At the r2SCAN+D3(BJ) level, W2HfVS8 [Pmm2] (1 + 1 superlattice) shows an average distance between Hf and its 6 nearest neighbours of 2.498 Å.
According to r2SCAN+D3(BJ), monoclinic HfS2Se6TiZr2 [Pm] ((1+1) SL) has an average distance between Hf and its 6 nearest neighbours of 2.631 Å and an average distance between Ti and its 6 nearest neighbours of 2.561 Å.